Relaxed structures from a DFT study of Ir on Si's site in SiC (P63mc); 4H polytype, on the Si site with 4 C at 1.88 to 1.89 Å

They can include metastable forms, forms that only their symmetry keeps from distorting, and reference structures, such as a clean host or a free molecule. Many lattices were held, and may come from another functional. Learned potentials proposed many of the starting structures, and made any amorphous part.

A supercell with the defect (80 C, 1 Ir and 79 Si atoms, charge +1), relaxed in r2SCAN:
160
Lattice="-6.1558 10.6622 0 7.6948 -2.6655 -10.0772 -12.3116 -5.3311 0" pbc="T T T"
Si -3.081 -0.002 -10.074
Si 0.004 -0.002 -10.074
Si -4.62 2.664 -10.074
Si -1.538 2.665 -10.073
Si 1.544 2.664 -10.073
Si -3.077 5.336 -10.073
Si 0.001 5.335 -10.074
C -6.164 -5.327 -8.198
C -3.078 -5.331 -8.173
C -7.696 -2.665 -8.19
C -4.625 -2.66 -8.198
C -1.533 -2.66 -8.195
C 1.54 -2.664 -8.188
C 4.616 -2.665 -8.19
C -9.234 0 -8.19
C -6.157 0 -8.192
C -3.079 0.001 -8.187
C 0.001 0.002 -8.188
C 3.076 0.001 -8.19
C -10.774 2.658 -8.197
C -7.695 2.657 -8.198
C -4.617 2.666 -8.187
C -1.539 2.666 -8.188
C 1.539 2.666 -8.187
C -6.147 5.335 -8.197
C -3.075 5.333 -8.188
C 0 5.331 -8.188
Si -4.638 -6.231 -7.598
Si -6.161 -3.552 -7.563
Si 0.003 -3.551 -7.562
Si -3.08 -3.529 -7.598
Si -7.696 -0.889 -7.56
Si -4.62 -0.884 -7.563
Si -1.537 -0.882 -7.561
Si 1.538 -0.887 -7.558
Si 4.61 -0.889 -7.563
Si -9.235 1.773 -7.563
Si -6.154 1.773 -7.563
Si -3.077 1.778 -7.557
Si 0 1.779 -7.557
Si 3.076 1.777 -7.558
Si -7.674 4.43 -7.598
Si -4.611 4.443 -7.561
Si -1.538 4.442 -7.558
Si 1.538 4.442 -7.558
Si -3.078 7.109 -7.558
Si -0.005 7.105 -7.561
C -7.709 -6.222 -5.666
C -9.237 -3.553 -5.663
C -6.163 -3.551 -5.664
C -3.08 -3.45 -5.696
C -10.774 -0.89 -5.663
C -7.696 -0.889 -5.664
C -4.62 -0.876 -5.667
C -1.536 -0.875 -5.665
C 1.536 -0.886 -5.664
C -12.321 1.768 -5.665
C -9.236 1.77 -5.664
C -6.148 1.77 -5.667
C -3.077 1.778 -5.663
C -0.001 1.78 -5.663
C -10.86 4.392 -5.695
C -7.606 4.391 -5.696
C -4.603 4.441 -5.666
C -1.538 4.441 -5.664
C -6.151 7.112 -5.664
C -3.077 7.109 -5.664
Ir -9.23 5.332 -5.062
Si -6.199 -5.316 -5.026
Si -7.705 -2.662 -5.038
Si -4.652 -2.638 -5.024
Si -1.505 -2.636 -5.025
Si -9.236 -0.01 -5.038
Si -6.161 -0.002 -5.036
Si -3.077 0.005 -5.037
Si 0.005 0.009 -5.037
Si 3.069 0.004 -5.038
Si -10.782 2.622 -5.024
Si -7.691 2.621 -5.023
Si -4.611 2.665 -5.038
Si -1.538 2.666 -5.039
Si 1.537 2.666 -5.039
Si -6.111 5.347 -5.024
Si -3.068 5.334 -5.038
Si -0.002 5.322 -5.037
Si -4.608 8.003 -5.038
Si -1.542 7.995 -5.038
C -6.156 0 -3.15
C -3.079 -0.001 -3.151
C 0 0.001 -3.15
C -13.85 2.666 -3.151
C -4.617 2.665 -3.152
C -1.54 2.665 -3.151
C -3.076 5.331 -3.151
C -4.615 7.996 -3.151
C -9.236 -5.331 -3.15
C -10.774 -2.666 -3.15
C -7.696 -2.665 -3.149
C -4.621 -2.662 -3.144
C -12.312 -0.003 -3.15
C -9.234 -0.002 -3.149
C -10.775 2.659 -3.145
C -7.693 2.66 -3.145
C -12.318 5.332 -3.146
C -9.233 5.33 -3.072
C -6.149 5.332 -3.145
C -7.691 8.001 -3.146
Si -10.774 -4.441 -2.52
Si -7.703 -4.441 -2.515
Si -12.312 -1.78 -2.52
Si -9.236 -1.779 -2.519
Si -6.161 -1.772 -2.514
Si -3.077 -1.773 -2.515
Si -13.85 0.887 -2.52
Si -10.775 0.879 -2.514
Si -7.693 0.88 -2.514
Si -4.616 0.888 -2.519
Si -1.539 0.889 -2.52
Si -9.234 3.519 -2.499
Si -15.388 3.554 -2.52
Si -12.315 3.551 -2.515
Si -6.151 3.552 -2.516
Si -3.077 3.554 -2.521
Si -10.802 6.236 -2.499
Si -7.664 6.237 -2.499
Si -4.606 6.222 -2.514
Si -6.148 8.89 -2.516
C -10.772 -4.443 -0.624
C -12.312 -1.778 -0.624
C -9.233 -1.777 -0.622
C -6.153 -1.775 -0.624
C -13.852 0.889 -0.628
C -10.772 0.887 -0.623
C -7.692 0.889 -0.623
C -4.616 0.889 -0.625
C -1.539 0.888 -0.626
C -15.389 3.552 -0.627
C -12.311 3.554 -0.623
C -9.233 3.55 -0.614
C -6.156 3.555 -0.624
C -3.08 3.555 -0.627
C -13.851 6.22 -0.623
C -10.775 6.221 -0.613
C -7.691 6.221 -0.613
C -4.615 6.22 -0.623
C -9.232 8.885 -0.624
C -6.154 8.883 -0.625
Si -10.773 -2.666 -0.009
Si -7.69 -2.664 -0.007
Si -12.316 0.002 -0.009
Si -9.231 0.002 -0.006
Si -6.153 0.001 0.001
Si -3.078 0.001 -0.001
Si -0.001 -0.004 -0.009
Si -13.852 2.664 -0.003
Si -4.617 2.666 -0.002
Si -1.544 2.666 -0.01
Si -15.39 5.326 -0.009
Si -3.078 5.331 -0.002
Si -4.615 7.995 -0.001
